Computed values

mBJ gives Ge2ZrTiO6 (I4mm) a mean electron effective mass of 0.44 m_e.
r2SCAN predicts that the barium lead tungsten oxide Ba2PbWO6 (I4/m, tetragonal) has a mean electron effective mass of 0.70 m_e.
PBEsol predicts that the strontium calcium titanium oxide SrCaTi2O6 (I-42m, tetragonal) (-3% biaxial strain in the (001) plane) (remark: doubtful) has a mean electron effective mass of 0.91 m_e.
PBE gives a 2D sheet of Sb2STe2 a mean electron effective mass of 0.14 m_e.